First-principles data

As5 Ba3 Hf3 P1 [No. 8]
functional: LDA
remark: doubtful: it includes the strain energy of another functional's geometry
BaHfAs2–BaHfP2 mixing energy (R-3m endmembers as reference): 1.155 meV per atom